HISS predicts that Ge on N's site in beta-Si3N4 (P63/m) (on the N site with 3 Si neighbours at a mean 1.73 Å, net spin 0 μB at charge +3 and 1 μB at charge +2, in a metastable form at charge +3) (remark: a lower electronic state was found; one charge is never the lowest (negative U); one vibration describes it poorly; such values missed their lab check) has a HR factor, q = +3, starting at the q = +2 geometry of 34, a ħΩ (charge +3, +3/+2 configuration coordinate) of 38 meV, a HR factor, q = +2, starting at the q = +3 geometry of 46, a ħΩ (charge +2, +3/+2 configuration coordinate) of 39 meV and a 0 K emission peak width (FWHM) for capture of a CBM electron by the +3 charge state of 0.50 eV. DD-r2SCAN gives zirconium-site ruthenium (RuZr) in baddeleyite (zirconia) (μ_tot(q = -2) = 0 μB, μ_tot(q = -3) = 1 μB) (remark: a lower electronic state was found; one charge is never the lowest (negative U); one vibration describes it poorly; from an extrapolated curve; such values missed their lab check) a HR factor, q = -3, starting at the q = -2 geometry of 80. r²SCAN predicts that the hydrogen–oxygen complex (H_i–O_i) in α-quartz silica (net spin moment: 1 μB for charge 0, 0 μB for charge -1, metastable defect configuration for charge 0) (remark: one vibration describes it poorly; such values missed their lab check) has a HR factor, q = 0, starting at the q = -1 geometry of 27, a ħΩ (charge 0, 0/-1 configuration coordinate) of 37 meV, a HR factor, q = -1, starting at the q = 0 geometry of 48, a ħΩ (charge -1, 0/-1 configuration coordinate) of 40 meV and a 0 K emission peak width (FWHM) for capture of a CBM electron by the 0 charge state of 0.51 eV. DD-r2SCAN predicts that a nitrogen interstitial defect (N_i) in monoclinic hafnium oxide (net spin moment: 0 μB for charge +1, 1 μB for charge 0, metastable defect configuration for charge +1) (remark: a lower electronic state was found; one vibration describes it poorly; such values missed their lab check) has a HR factor, q = +1, starting at the q = 0 geometry of 48, a ħΩ (charge +1, +1/0 configuration coordinate) of 42 meV and a ħΩ (charge 0, +1/0 configuration coordinate) of 32 meV. HISS gives an iridium interstitial defect (Ir_i) in alpha-alumina (μ_tot(q = -1) = 0 μB, μ_tot(q = -2) = 1 μB) (remark: the same atoms are lower as another defect; one vibration describes it poorly; from an extrapolated curve; such values missed their lab check) a HR factor, q = -2, starting at the q = -1 geometry of 88. HISS gives N on O's site next to a vacancy of O in InGaZnO4 (P2/m) (with its cations ordered, on the O site with 2 Ga + 2 Zn neighbours at a mean 2.03 Å and the O site with 3 In + 1 Zn neighbours at a mean 2.12 Å, net spin 0 μB at charge +3 and 1 μB at charge +2) (remark: one charge is never the lowest (negative U); a lower electronic state was found; the pair isn't bound at some charges; one vibration describes it poorly; from an extrapolated curve; such values missed their lab check) a HR factor, q = +2, starting at the q = +3 geometry of 160. r²SCAN gives the gallium–carbon complex (Ga_Si–C_i) in Si (silicon) (net spin moment: 0 μB for charge +1, 1 μB for charge 0, metastable defect configuration for charge 0) (remark: it has rearranged away from the named sites; one vibration describes it poorly; from an extrapolated curve; such values missed their lab check) a HR factor, q = 0, starting at the q = +1 geometry of 36. HISS predicts that an oxygen vacancy defect (VO) in monoclinic gallium oxide (O site in a shell of 3 Ga, mean radius 1.91 Å, charge states +2 and +1 with net moments of 0 μB and 1 μB respectively, the +2 state being metastable) (remark: one charge is never the lowest (negative U); one vibration describes it poorly; from an extrapolated curve; such values missed their lab check) has a HR factor, q = +1, starting at the q = +2 geometry of 79. DD-r2SCAN predicts that P on C's site next to a vacancy of Si in 4H-SiC (P63mc) (on the hexagonal site of Si and the quasi-cubic site of C, net spin 1 μB at charge 0 and 0 μB at charge -1) (remark: the same atoms are lower as another defect; the spin is unsure; it has rearranged away from the named sites; one vibration describes it poorly; such values missed their lab check) has a HR factor, q = 0, starting at the q = -1 geometry of 44, a ħΩ (charge 0, 0/-1 configuration coordinate) of 41 meV and a ħΩ (charge -1, 0/-1 configuration coordinate) of 38 meV. HSE06 gives gallium-site arsenic (AsGa) in GaN (gallium nitride) (μ_tot(q = +1) = 1 μB, μ_tot(q = 0) = 0 μB) (remark: one charge is never the lowest (negative U); one vibration describes it poorly; such values missed their lab check) a HR factor, q = +1, starting at the q = 0 geometry of 43, a ħΩ (charge +1, +1/0 configuration coordinate) of 29 meV, a HR factor, q = 0, starting at the q = +1 geometry of 26, a ħΩ (charge 0, +1/0 configuration coordinate) of 35 meV and a 0 K emission peak width (FWHM) for capture of a VBM hole by the 0 charge state of 0.47 eV. r²SCAN gives an arsenic vacancy defect (VAs) in GaAs (gallium arsenide) (μ_tot(q = 0) = 1 μB, μ_tot(q = -1) = 0 μB) (remark: one charge is never the lowest (negative U); one vibration describes it poorly; from an extrapolated curve; such values missed their lab check) a HR factor, q = 0, starting at the q = -1 geometry of 40. HISS gives a zirconium vacancy defect (VZr) in monoclinic HfZrO4 (HZO) (#7) (net spin moment: 0 μB for charge -2, 1 μB for charge -3, metastable defect configuration for charge -2) (remark: a lower electronic state was found; one charge is never the lowest (negative U); one vibration describes it poorly; from an extrapolated curve; such values missed their lab check) a HR factor, q = -3, starting at the q = -2 geometry of 170. DD-r2SCAN gives silicon-site phosphorus (PSi) in zircon-type hafnium silicate (μ_tot(q = -4) = 1 μB, μ_tot(q = -5) = 0 μB) (remark: it has rearranged away from the named sites; one charge is never the lowest (negative U); an unsure charge correction; one vibration describes it poorly; such values missed their lab check) a HR factor, q = -4, starting at the q = -5 geometry of 34, a ħΩ (charge -4, -4/-5 configuration coordinate) of 55 meV, a HR factor, q = -5, starting at the q = -4 geometry of 59, a ħΩ (charge -5, -4/-5 configuration coordinate) of 30 meV and a 0 K emission peak width (FWHM) for capture of a VBM hole by the -5 charge state of 0.50 eV. HISS predicts that a boron interstitial defect (B_i) in zinc-blende SiGe (#216) (ordered alloy, total magnetic moment 0 μB for q = +1 and 1 μB for q = 0, metastable configuration for q = 0) (remark: one charge is never the lowest (negative U); one vibration describes it poorly; such values missed their lab check) has a HR factor, q = +1, starting at the q = 0 geometry of 22, a ħΩ (charge +1, +1/0 configuration coordinate) of 22 meV and a ħΩ (charge 0, +1/0 configuration coordinate) of 21 meV. HSE06 gives the vacancy–hydrogen complex (Vac_O–H_i) in ZnO (zinc oxide) (net spin moment: 0 μB for charge +3, 1 μB for charge +2, metastable defect configuration for charge +3) (remark: one charge is never the lowest (negative U); the pair isn't bound at some charges; one vibration describes it poorly; from an extrapolated curve; such values missed their lab check) a HR factor, q = +2, starting at the q = +3 geometry of 63.